With r2SCAN meta-GGA, we obtain for ordered Mg0.5Cd0.5CuO2 in #65 (remark: doubtful: the cell and its end members may not have kept one structure) a ΔH_mix relative to MgCd3O4 (Cmmm) and MgCu3O4 (Cmmm) of 57.30 meV atom⁻¹.

Calculations on MgCd2CuO4 in Cmmm with DFT (PBEsol) (remark: doubtful: the cell and its end members may not have kept one structure) yield a ΔH_mix relative to MgCd3O4 (Cmmm) and MgCu3O4 (Cmmm) of 61.53 meV atom⁻¹.